First-principles data

rev-vdW-DF2//r2SCAN+rVV10 gives the etch step (*O)2SiF2 + CH3F(g) → (*O)SiF3 + *OCH3 (CH3F breaking the Si-O back bond; once the site has reacted with 1 HF) on amorphous SiO₂ with an areal fluorine density of 4.1 atoms/nm² (at the Si that starts bonded to F at 1.56, F at 1.57, O at 1.60 and O at 1.60 Å, whose 1.60 Å bond breaks, 1.45 nm² cell) (remark: not checked against measurements; one patch of a glass that a learned potential made; one site of one small amorphous model; the surface is metastable, as it has a lower form) an adsorption energy E_ads before reaction (negative = exothermic) of -0.28 eV and a reaction energy ΔEr (product relative to isolated reactants) of -0.41 eV. r2SCAN+rVV10 predicts that the reaction H(g) + Br* → HBr(g) (abstraction by a radical) at a surface Si atom on Br-covered Si(111) (1.15 nm² cell) (remark: not checked against measurements; its electronic state is in doubt) has an E_ads before reaction (negative = bound) of -0.44 eV. HSE06-D3(BJ)//r2SCAN+rVV10 with a ωB97M-V cluster correction gives the reaction SnCl4(g) → SnCl3* + Cl* (dissociative adsorption) at the two atoms of one dimer (bare Ge and bare Ge) on Cl-terminated Ge(001)-(2×1) except at the reaction site (2.56 nm² cell) (remark: not checked against measurements) an E_ads before reaction (negative = bound) of -0.82 eV and a ΔE_rxn from the separated reactants to the product of -1.95 eV.